Simulation summary

With r2SCAN, we obtain for interstitial H near the interface of HfO2 on In-terminated InP(001) (0.1 Å into the amorphous HfO2 from interface 2, the lower cation-terminated (001) face of InP against HfO2, bonded to 1 O at charge +1, bonded to 1 O at charge -1) (remark: one site in one model; one charge is only metastable; includes a wider rearrangement of the stack; the H stays a proton, with its electrons on the stack's own atoms; the same calculation in HSE06 missed its lab check) a trap energy E<sub>T</sub> − E<sub>V</sub> for the +1/-1 transition, with respect to the InP valence band of 1.18 eV.
Calculations on an In dangling bond (backed by two P and one O) near the interface of Al2O3 on In-terminated InP(001) (0.3 Å into the InP from interface 2, the lower cation-terminated (001) face of InP against Al2O3) with HSE06 (remark: one site in one model; one charge is only metastable; the defect moves or rebonds away from this site; this method failed its lab check on Si and SiC) yield a trap energy E<sub>T</sub> − E<sub>V</sub> for the +1/0 transition, with respect to the InP valence band of 1.64 eV, a trap depth below the InP conduction band edge, +1/0 transition of -0.32 eV, a thermodynamic transition level ε(+1/0) relative to the valence band maximum of amorphous Al<sub>2</sub>O<sub>3</sub> of 2.95 eV, a trap level (+1/0) below E<sub>C</sub> of a-Al<sub>2</sub>O<sub>3</sub> of 2.49 eV, a trap energy E<sub>T</sub> − E<sub>V</sub> for the +1/-1 transition, with respect to the InP valence band of 1.60 eV and a trap depth below the InP conduction band edge, +1/-1 transition of -0.28 eV.